First-principles data

With LDA, we obtain for CdVI₄ (C2/m, No. 12) a magnetization M of 0.50 μB/atom.

Calculations on a neutral vacancy on the indium sublattice (VIn) (site 5 of 6) in GaIn₆Te₄Se₃ (Cm, No. 8) (periodic cell with 42 atoms) with HSE06 yield a density of states within about 0.4 eV of the Fermi energy of 0.296 states/eV per atom.

With PBEsol, we obtain for a (110)-oriented rutile VO₂ surface (film 12.8 angstroms in thickness) a WF of 5.41 eV. Experimentally, VO2 (P21/c) has a work function of 4.81 eV.

With BEEF-vdW, we obtain for the (101) surface of BaSc4Al5 (P4/mmm) (13.6 Å film) (remark: doubtful: it includes the strain energy of another functional's geometry) an E_surf of 1.26 J/m².